Calculated properties

crystal; symmetry; system; method; remark; highest zone-center phonon [cm-1]
SrRuTeO6; P312; at 10 GPa; HSE06; without LO-TO splitting; 738
Ba3In2As3P; C2; at 3 GPa; r2SCAN; without LO-TO splitting; 319
Br6SrTh; R-3, #148; lattice parameters set to SrThCl6 values; PBEsol; without LO-TO splitting; 197
Pb6S5Te; C2/m, #12; -; rev-vdW-DF2; without LO-TO splitting; 202
AlGaP2; Cm, #8; -; PBEsol; without LO-TO splitting; 435
Ag2GeHgSe2Te2; Fmm2, #42; under uniaxial strain of -1.5% in the [100] direction; PBEsol; without LO-TO splitting; 239
δ-Al3Ni2; P-3m1, #164; -; PET-OMat-S (machine-learned potential); without LO-TO splitting; 376
AsB4PSb2; Amm2, #38; biaxially strained by -0.75% in the (010) plane; r2SCAN; without LO-TO splitting; 709